{"compound": "Ni2Si (nickel silicide)", "space_group": "P4/nmm", "system": "(100) face, 8.5 Å thick", "measured": "Ni2Si (Pnma): work function = 4.94 eV", "method": "DFT-HSE06", "work function φ [eV]": 4.81}